PET-OMat-S (machine-learned potential) run on CaHg₂As₂ (I4/mmm) (remark: without LO-TO splitting) finished: ω_max(Γ) = 269 cm⁻¹
GGA-PBE run on Ga₂Al₂SiO₈ (C2/m), +1.6% biaxial strain parallel to (001) (remark: doubtful) finished: hole eff. mass (directional harmonic avg.) = 3.617 mₑ